PW91 run on ordered Cs2Te0.5Se2.5 (No. 8) (remark: doubtful: it includes the strain energy of another functional's geometry) finished: mixing energy relative to Cs2Te3 and Cs2Se3 in the Cc structure = -17.11 meV atom⁻¹
revTPSS run on ordered Cs2Te2.5Se0.5 (No. 8) (remark: doubtful: it includes the strain energy of another functional's geometry) finished: mixing energy relative to Cs2Te3 and Cs2Se3 in the Cc structure = 22.52 meV atom⁻¹